DFT results

crystal, symmetry, case, method, remark, result
fcc Rh Σ7 (321)[-111] symmetrical tilt boundary containing Mo, -, "optimal segregation site, A = 0.81 nm² per solute atom", r²SCAN, -, shortest Mo-Rh distance from the solute 2.58 Å; Bader charge of the Mo solute 1.08 e; Voronoi volume of the Mo solute 13.3 Å³
cubic calcium fluoride, "Fm-3m, cubic", "F–H complex (F_i–H_i), most favourable atomic arrangement for each defect charge", r²SCAN, the supercell may bias an open shell's anisotropy; not checked against measurements, "lowest principal value of the elastic dipole (positive if it expands the crystal) (charge +1, Fermi level at the valence band top) 4.6 eV; middle principal value of the elastic dipole (positive if it expands the crystal) (charge +1, Fermi level at the valence band top) 7.3 eV; highest principal value of the elastic dipole (positive if it expands the crystal) (charge +1, Fermi level at the valence band top) 11.0 eV"
amorphous In-Zn-O with In:Zn = 1:2, -, "O atom (bonded to 4 In; 2.78 Å from the defect) at an O vacancy holding one H (charge +1; as H on metal; the missing O was bonded to 1 In and 3 Zn; nearest metals Zn at 1.6 Å, Zn at 2.3 Å, In at 2.3 Å, Zn at 2.9 Å and Zn at 3.6 Å)", LAK on r²SCAN geometries, such values missed their lab check; a learned potential made the glass; includes a lasting rearrangement of the glass, quadrupole coupling C_Q of ¹⁷O 2.00 MHz
"H2S on OH/H-terminated Ge(100)-(2×1), one of each per dimer, with the OH groups all on one side of the dimer row", -, "intact molecule, surface coverage 0.78 nm^-2", r²SCAN+rVV10, -, net Bader charge on the adsorbate 0.01 e; vacuum level shift on adsorption 0.24 eV
"Ru(0001)/C/Ru(0001) sandwich (hcp Ru, 12.3 C atoms per nm²)", -, "stack order bottom → top, close-packed rows ∥", r²SCAN, this method missed its lab check; an idealized interface, work of separation (at the weakest cut) 4.59 J/m²
Ru lattice-matched in-plane to an Ag(110) substrate, -, 3-ML overlayer, r²SCAN+rVV10, "two layers have merged into one denser, buckled layer", work function 4.79 eV; shortest distance from the first layer to substrate Ag 2.79 Å; Bader charge per atom of the first layer 0.05 e; magnitude of the top layer's Hirshfeld spin moment per atom 0.24 μB; top layer's d-band centre relative to the Fermi level -1.50 eV
3C-silicon carbide, -, "Pb atom occupying a Si lattice site (Pb_Si), neutral charge state", r²SCAN, -, distance from Pb to C (the 4 nearest C) 2.15 Å; stretching force constant between Pb and C (the 4 nearest C) 11.5 eV/Å²
a shorted capacitor of polar (Pca21) HfO2 (001) between Pt(111) electrodes, -, "8 cation planes thick, fcc Pt strained to fit the film, abrupt single-domain model, polarization counted from cubic fluorite", PBEsol in Quantum ESPRESSO on r²SCAN+rVV10 geometries, the same calculation in HSE06 missed its lab check; the electrode is strained by up to 6.2%; an electrode reconstructed, electron barrier (interface that the polarization points away from) 2.77 eV; electron barrier (interface that the polarization points toward) 3.02 eV; hole barrier (interface that the polarization points away from) 1.66 eV; hole barrier (interface that the polarization points toward) 1.41 eV
cubic trimolybdenum silicide, "Pm-3n, cubic", "suspended (111)-oriented film, 0.46 nm in thickness,, thickness 7 atomic layers, two Si-terminated surfaces, T = 300 K, I ∥ [10-1]", r²SCAN, not checked against measurements, ballistic conductance per width (Fermi level shifted by -0.2 eV) 1.11 G₀/nm; ballistic conductance per width (Fermi level shifted by -0.1 eV) 1.73 G₀/nm; ballistic conductance per width (Fermi level shifted by +0.1 eV) 2.38 G₀/nm; ballistic conductance per width (Fermi level shifted by +0.2 eV) 1.90 G₀/nm
zinc-blende GaP, F-43m, "interstitial Ga, charge 0, spin 1/2, about Cs symmetry, nucleus: P with 4 Ga at 2.30 to 2.38 Å, 2.3 Å from the atom with the most spin", r²SCAN on HSE06 geometries, this charge is never the stable one; the state is in doubt, net spin on the atom (in its Voronoi cell) 0.063 electrons
"SiO2 (amorphous, Si:OH = 6:1, model formula Si36O75H6)", -, "one Xe atom, most stable location in one simulation box, center-to-nearest-atom distance in undisturbed glass: 3.49 Å, shortest contact: Xe···O 3.56 Å", PBE0-D3(BJ) on r²SCAN+rVV10 geometries, not checked against measurements; the glass is a bond-switching model, "solution energy (from the free gas, negative if bound) -0.45 eV"
the gas-phase dissociation AgCp → Ag + Cp, -, -, CCSD(T)//ωB97X-D3(BJ), not checked against measurements, bond dissociation energy at 0 K 1.58 eV
amorphous InGaZnO4, -, "Zn atom (bonded to 4 O; 2.85 Å from the defect) at an O vacancy (charge 0; the missing O was bonded to 2 Ga and 1 Zn; nearest metals Ga at 1.4 Å, Ga at 1.5 Å, Zn at 2.8 Å, In at 2.9 Å and In at 3.4 Å)", r²SCAN, not checked against measurements; a learned potential made the glass; includes a lasting rearrangement of the glass; with the core hole its sign may differ, initial-state Zn 1s binding-energy shift (relative to its element's mean in the defect-free film) 0.30 eV; initial-state Zn 1s binding-energy shift (relative to the same atom without the defect) -0.21 eV
N on O's site in amorphous In-Ga-Zn oxide (In:Ga:Zn = 2:2:1), -, "charge +1, as N bonded to an O, with O bonded to In at 2.10 Å, Ga at 2.18 Å, In at 2.48 Å, and N bonded to Ga at 1.88 Å, Ga at 1.94 Å, Zn at 1.98 Å", r²SCAN, a learned potential made the glass, "O-N bond length 1.566 Å; highest harmonic wavenumber of the defect's atoms, with the host held 763 cm-1; Bader charge of that O -0.92 e; Bader charge of that N -0.94 e"
"Ba-doped m-ZrO2 (P21/c), 3.12 cat% Ba, with 1.56% compensating O vacancies", -, "epitaxially strained to the (111) plane of the polar phase at +3% biaxial strain, in its own lowest-energy orientation, single Zr31BaO63 SQS", r²SCAN+rVV10, not checked against measurements, "mean static permittivity (at fixed strain) 21.6; static permittivity normal to the film (at fixed strain, with its long axis at about 55° to the film's normal, its twofold axis at about 55° to the film's normal and the normal within its obtuse angle) 22.2; mean optical permittivity 4.98; lowest principal static permittivity (at fixed strain) 17.9; middle principal static permittivity (at fixed strain) 22.6; highest principal static permittivity (at fixed strain) 24.2"
"alpha-AlF3 (01-12), 6-fold coordinated site", -, "ligand transfer F* + BCl3 → Cl* + BFCl2, which hands Cl to a top Al atom (originally bonded to 6 F), periodic surface cell, 1.92 nm² in area", transition-state theory on r²SCAN+rVV10, this method missed its lab check on barriers; a lower path may exist, "log10 of the rate of crossing the barrier in s⁻¹ (from the gas at 1 Torr, per free site, 150 °C) 2.3; log10 of the rate of crossing the barrier in s⁻¹ (from the gas at 1 Torr, per free site, 250 °C) 2.0; log10 of the rate of crossing the barrier in s⁻¹ (from the gas at 1 Torr, per free site, 350 °C) 1.7"